Computed values

| compound | system | method | remark | result |
|---|---|---|---|---|
| InGaZnO$_4$ quenched into the amorphous state at 3 K ps⁻¹ | Zn atom (bonded to 5 O; 2.36 Å from the defect) at an O vacancy holding one H (charge +1; as H on metal; the missing O was bonded to 1 In, 1 Ga and 1 Zn; nearest metals In at 1.7 Å, Ga at 2.1 Å, Zn at 2.2 Å, Zn at 2.8 Å and Ga at 3.0 Å) | LAK on r²SCAN geometries | such values missed their lab check; a learned potential made the glass | electric quadrupole interaction constant C_Q(⁶⁷Zn) -15.8 MHz |
| non-crystalline Ga-Zn oxide of metal composition Ga:Zn = 1:5 | Zn atom (bonded to 4 O; 3.52 Å from the defect) at an O vacancy holding one H (charge -1; as H on metal; the missing O was bonded to 4 Zn; nearest metals Zn at 1.7 Å, Zn at 2.1 Å, Zn at 2.2 Å, Zn at 2.7 Å and Ga at 3.1 Å) | HSE06 on r²SCAN geometries | such values missed their lab check; a learned potential made the glass; it may ionize in a larger cell; metals trap two of the electrons, and in HSE06 such forms are almost never as stable as charge +1 | electric quadrupole interaction constant C_Q(⁶⁷Zn) 18.2 MHz |
| amorphous InGaZnO_x (In/Ga/Zn molar ratio 1/1/4) | Zn atom (bonded to 5 O; to 4 O without the defect; 3.88 Å from the defect) at interstitial H (charge -1; as H on metal; nearest metals Zn at 1.6 Å, Zn at 1.9 Å, Zn at 2.6 Å, Zn at 2.8 Å and Zn at 2.9 Å) | r2SCAN | such values missed their lab check; a learned potential made the glass; usually not the lowest form at this charge; includes a lasting rearrangement of the glass | electric quadrupole interaction constant C_Q(⁶⁷Zn) -13.3 MHz; η (EFG) 0.40 |
| amorphous InGaZnO_x (In/Ga/Zn molar ratio 1/3/6) | Zn atom (bonded to 5 O; 3.65 Å from the defect) at interstitial H (charge -1; as a hydroxyl; nearest metals Ga at 2.3 Å, Zn at 2.4 Å, Zn at 2.7 Å, Zn at 2.8 Å and In at 3.0 Å) | HSE06 on r²SCAN geometries | such values missed their lab check; a learned potential made the glass; metals trap two of the electrons, and in HSE06 such forms are almost never as stable as charge +1 | electric quadrupole interaction constant C_Q(⁶⁷Zn) 19.9 MHz |
| non-crystalline In-Zn oxide of metal composition In:Zn = 1:3 | Zn atom (bonded to 5 O; 2.44 Å from the defect) at interstitial H (charge +1; as a hydroxyl; nearest metals Zn at 2.4 Å, Zn at 2.4 Å, Zn at 2.4 Å, In at 2.5 Å and In at 2.7 Å) | r2SCAN | such values missed their lab check; a learned potential made the glass | electric quadrupole interaction constant C_Q(⁶⁷Zn) 11.8 MHz; η (EFG) 0.70 |
| amorphous In-Ga-Zn oxide (In:Ga:Zn = 2:2:1) | Zn atom (bonded to 5 O; 3.95 Å from the defect) at interstitial H (charge -1; as H on metal; nearest metals Ga at 1.6 Å, In at 2.5 Å, Zn at 3.3 Å, Zn at 3.3 Å and In at 3.3 Å) | LAK on r²SCAN geometries | such values missed their lab check; a learned potential made the glass; usually not the lowest form at this charge | electric quadrupole interaction constant C_Q(⁶⁷Zn) 8.2 MHz |
| amorphous In-Zn oxide (In:Zn = 1:5) | Zn atom (bonded to 3 O; to 4 O without the defect; 2.49 Å from the defect) at an O vacancy (charge 0; the missing O was bonded to 4 Zn; nearest metals Zn at 1.4 Å, Zn at 1.7 Å, Zn at 2.1 Å, Zn at 2.5 Å and Zn at 3.6 Å) | LAK on r²SCAN geometries | such values missed their lab check; a learned potential made the glass | electric quadrupole interaction constant C_Q(⁶⁷Zn) 47.6 MHz |
| amorphous InGaZnO_x (In/Ga/Zn molar ratio 1/3/2) | Zn atom (bonded to 4 O; 3.55 Å from the defect) at an O vacancy holding one H (charge +1; as H on metal; the missing O was bonded to 2 In, 1 Ga and 1 Zn; nearest metals In at 2.1 Å, In at 2.2 Å, Ga at 2.2 Å, Zn at 2.6 Å and Zn at 3.6 Å) | r2SCAN | such values missed their lab check; a learned potential made the glass | electric quadrupole interaction constant C_Q(⁶⁷Zn) 20.7 MHz; η (EFG) 0.77 |
| amorphous InGaZnO_x (In/Ga/Zn molar ratio 2/1/1) | Zn atom (bonded to 4 O; 3.08 Å from the defect) at an O vacancy holding one H (charge +1; as H on metal; the missing O was bonded to 1 In and 2 Ga; nearest metals In at 1.9 Å, Ga at 2.4 Å, Ga at 2.7 Å, Zn at 3.2 Å and Zn at 3.3 Å) | r2SCAN | such values missed their lab check; a learned potential made the glass | electric quadrupole interaction constant C_Q(⁶⁷Zn) 34.0 MHz; η (EFG) 0.13 |
| amorphous InGaZnO_x (In/Ga/Zn molar ratio 5/1/6) | Zn atom (bonded to 4 O at 1.91 to 2.06 Å), melt-quench model no. 3, without defects | r²SCAN with semicore states | such values missed their lab check; a learned potential made the glass | electric quadrupole interaction constant C_Q(⁶⁷Zn) 35.0 MHz |
| amorphous InGaZnO_x (In/Ga/Zn molar ratio 1/1/2) | Zn atom (bonded to 4 O; 3.54 Å from the defect) at an O vacancy holding one H (charge -1; as H on metal; the missing O was bonded to 1 In, 1 Ga and 2 Zn; nearest metals Zn at 2.0 Å, Ga at 2.0 Å, In at 2.1 Å, Zn at 2.3 Å and Zn at 3.4 Å) | LAK on r²SCAN geometries | such values missed their lab check; a learned potential made the glass; it may ionize in a larger cell; metals trap two of the electrons, and in HSE06 such forms are almost never as stable as charge +1 | electric quadrupole interaction constant C_Q(⁶⁷Zn) 26.2 MHz |
| amorphous InGaZnO_x (In/Ga/Zn molar ratio 2/1/3) | Zn atom (bonded to 4 O; 2.46 Å from the defect) at interstitial H (charge +1; as a hydroxyl; nearest metals Zn at 2.5 Å, Zn at 2.5 Å, In at 2.7 Å, Zn at 2.7 Å and In at 3.0 Å) | LAK on r²SCAN geometries | such values missed their lab check; a learned potential made the glass | electric quadrupole interaction constant C_Q(⁶⁷Zn) 15.5 MHz |